With r2SCAN, we obtain for tetragonal cesium lead tribromide (-1% [001] uniaxial strain) an electron band mass of 0.24 m0. With SCAN, we obtain for Li3NbS2Se2 in Cmm2 (+0.8% (100) biaxial strain) an electron band mass of 1.78 m0. With r2SCAN, we obtain for CaRu2S5O in Cm (+2% [100] uniaxial strain) an electronic density of states near the Fermi level (within about 0.2 eV) of 0.376 states/eV per atom, an E_strain of 2.225 meV atom⁻¹ and a tension-positive uniaxial stress of 2.201 GPa. With SevenNet-0 (machine-learned potential), we obtain for Mg2IrO4 in P2/m (remark: without LO-TO splitting) a highest-frequency Γ mode without LO–TO splitting of 616 cm^-1. Calculations on ReW2MoSe8 in Imm2 with BEEF-vdW (remark: doubtful: it includes the strain energy of another functional's geometry) yield a formation energy from the elements of -0.41 eV/atom. Calculations on AuIn2BiSe2 in I-4m2 with r2SCAN yield a calculated energy band gap of 0.00 eV. With OFR2, we obtain for Mo3Rh4Ir in Cmm2 a cell volume per atom of 14.3 Å³/atom. With r2SCAN, we obtain for KLiWO4 in I-4 a formation energy from the elements of -2.34 eV/atom.